DFT results

amorphous multicomponent oxide with In, Ga and Zn cations in a mole ratio of 3:1:2, In atom (bonded to 5 O at 2.03 to 2.49 Å), pristine, quenched model 3 by LAK on r2SCAN geometries (remark: such values missed their lab check, which had only other elements; a learned potential made the glass) → ¹¹⁵In NQCC (C_Q) 208 MHz
amorphous multicomponent oxide with In, Ga and Zn cations in a mole ratio of 10:1:1, In atom (bonded to 5 O; 2.72 Å from the defect) at interstitial H (charge -1; as a hydroxyl; nearest metals In at 2.6 Å, Ga at 2.7 Å, In at 2.7 Å, In at 2.7 Å and In at 2.8 Å) by LAK on r2SCAN geometries (remark: such values missed their lab check, which had only other elements; a learned potential made the glass; it may ionize in a larger cell; metals trap two of the electrons, and in HSE06 such forms are almost never as stable as charge +1) → ¹¹⁵In NQCC (C_Q) -219 MHz
amorphous multicomponent oxide with In, Ga and Zn cations in a mole ratio of 2:2:1, In atom (bonded to 6 O at 2.11 to 2.28 Å), pristine, quenched model 3 by r2SCAN with semicore states (remark: such values missed their lab check, which had only other elements; a learned potential made the glass) → ¹¹⁵In NQCC (C_Q) 122 MHz
amorphous InGaZnO4, In atom (bonded to 5 O at 2.03 to 2.22 Å), pristine, quenched model 1 by r2SCAN meta-GGA (remark: such values missed their lab check, which had only other elements; a learned potential made the glass) → ¹¹⁵In NQCC (C_Q) 187 MHz, electric field gradient asymmetry parameter 0.81
amorphous In-Ga-Zn oxide (In:Ga:Zn = 3:2:1), In atom (bonded to 5 O; 3.66 Å from the defect) at an O vacancy (charge 0; the missing O was bonded to 2 In, 1 Ga and 1 Zn; nearest metals Zn at 1.7 Å, Ga at 1.7 Å, In at 2.6 Å, In at 3.0 Å and In at 3.7 Å) by r2SCAN meta-GGA (remark: such values missed their lab check, which had only other elements; a learned potential made the glass) → ¹¹⁵In NQCC (C_Q) 135 MHz, electric field gradient asymmetry parameter 0.59
amorphous multicomponent oxide with In, Ga and Zn cations in a mole ratio of 1:2:1, In atom (bonded to 6 O at 2.11 to 2.37 Å), pristine, quenched model 4 by HSE06 on r2SCAN geometries (remark: such values missed their lab check, which had only other elements; a learned potential made the glass) → ¹¹⁵In NQCC (C_Q) 124 MHz
amorphous InGaO_x (In/Ga = 3/1), In atom (bonded to 6 O; 3.94 Å from the defect) at interstitial H (charge +1; as a hydroxyl; nearest metals Ga at 2.3 Å, In at 2.6 Å, In at 2.8 Å, In at 3.0 Å and In at 3.0 Å) by HSE06 on r2SCAN geometries (remark: such values missed their lab check, which had only other elements; a learned potential made the glass) → ¹¹⁵In NQCC (C_Q) 167 MHz
amorphous multicomponent oxide with In, Ga and Zn cations in a mole ratio of 2:1:2, In atom (bonded to 5 O at 2.02 to 2.26 Å), pristine, quenched model 4 by r2SCAN meta-GGA (remark: such values missed their lab check, which had only other elements; a learned potential made the glass) → ¹¹⁵In NQCC (C_Q) 220 MHz, electric field gradient asymmetry parameter 0.26